Simulation summary

| Formula | Symmetry | System | Functional | Remark | HSE06 limiting barrier height from GaN at the most stable surface [eV] |
|---|---|---|---|---|---|
| GdGaO3 | Pnma | (010) surface, against: GaN | band alignment (HSE06, as a correction to r²SCAN) | about 0.6 eV less on a face of like energy | 1.21 |